Calculated properties

DFT-HSE06 run on tetragonal Pd4Ag5 [#139], (001) slab, 4.0-Å-thick slab (remark: doubtful: it includes the strain energy of another functional's geometry) finished: γ_surf = 1.14 J/m2
MACE-MPA-0 (machine-learned potential) run on Ta4WC5 [C2/m], (100) surface, 9.0 Å film finished: γ_surf = 2.86 J/m2
HSE12s run on orthorhombic Cu2GeTe3 [#44], (010) slab, 12.6-Å-thick slab (remark: doubtful: it includes the strain energy of another functional's geometry) finished: γ_surf = 0.25 J/m2
MACE-MPA-0 (machine-learned potential) run on rhombohedral Pt2CuZn [#166], (11-20) slab, 6.9-Å-thick slab finished: γ_surf = 1.55 J/m2
MACE-MPA-0 (machine-learned potential) run on rhombohedral Ta2W5 [#166], (0001) slab, 19.3-Å-thick slab finished: γ_surf = 3.72 J/m2
HISS run on orthorhombic OsSi2 [#64], (001) slab, 10.3-Å-thick slab (remark: doubtful: it includes the strain energy of another functional's geometry) finished: γ_surf = 2.55 J/m2
r2SCAN+rVV10 run on tetragonal ZrTiCu [#129], (100) slab, 6.1-Å-thick slab finished: γ_surf = 2.33 J/m2
DFT-PBEsol run on Cd2Hg2SSe3 [P3m1], (11-20) surface, 4.3 Å film finished: γ_surf = 0.21 J/m2
DFT-HSE06 run on tetragonal Sc2Mn2CSi2 [#139], (100) slab, 7.5-Å-thick slab (remark: doubtful: it includes the strain energy of another functional's geometry) finished: γ_surf = 1.82 J/m2
DFT-r2SCAN run on rhombohedral TiCrC [#160], (11-20) slab, 8.9-Å-thick slab finished: γ_surf = 2.92 J/m2
DFT-r2SCAN run on SrSn2Te3 [Immm], (100) surface, 9.1 Å film finished: γ_surf = 0.26 J/m2
DFT (LDA) run on tetragonal VMo [#129], (110) slab, 10.8-Å-thick slab (remark: doubtful: it includes the strain energy of another functional's geometry) finished: γ_surf = 3.22 J/m2
MACE-MPA-0 (machine-learned potential) run on tetragonal Hf3Au5 [#123], (110) slab, 4.9-Å-thick slab finished: γ_surf = 1.05 J/m2
CHGNet 0.3.0 (machine-learned potential) run on Ru2Rh [P-3m1], (10-11) surface, 9.2 Å film finished: γ_surf = 1.77 J/m2
HSE12s run on rhombohedral Ni2CuSn4 [#166], (0001) slab, 8.6-Å-thick slab (remark: doubtful: it includes the strain energy of another functional's geometry) finished: γ_surf = 0.95 J/m2
PET-OMat-S (machine-learned potential) run on tetragonal ScNi2P2 [#139], (100) slab, 5.6-Å-thick slab finished: γ_surf = 1.45 J/m2
DFT-r2SCAN run on tetragonal Y5Zn [#123], (110) slab, 7.5-Å-thick slab (remark: doubtful: it includes the strain energy of another functional's geometry) finished: γ_surf = 1.03 J/m2
HSE12s run on V2AuS4 [Imm2], (110) surface, 6.1 Å film (remark: doubtful: it includes the strain energy of another functional's geometry) finished: γ_surf = 0.80 J/m2
TM run on trigonal Ir2Rh [#164], (0001) slab, 19.8-Å-thick slab (remark: doubtful: it includes the strain energy of another functional's geometry) finished: γ_surf = 2.90 J/m2
PET-OMat-S (machine-learned potential) run on Pt8PdAl2 [C2/m], (001) surface, 11.9 Å film finished: γ_surf = 1.79 J/m2
DFT-r2SCAN run on monoclinic SrFeN2 [#14], (001) slab, 12.3-Å-thick slab finished: γ_surf = 1.02 J/m2
optB88-vdW run on trigonal TlCdCrCl6 [#149], (11-20) slab, 9.7-Å-thick slab (remark: doubtful: it includes the strain energy of another functional's geometry) finished: γ_surf = 0.37 J/m2
HSE12 run on tetragonal SrIrBN [#129], (100) slab, 13.1-Å-thick slab (remark: doubtful: it includes the strain energy of another functional's geometry) finished: γ_surf = 1.52 J/m2
DFT-PBEsol run on NbCo [Pnma], (001) surface, 10.0 Å film finished: γ_surf = 2.60 J/m2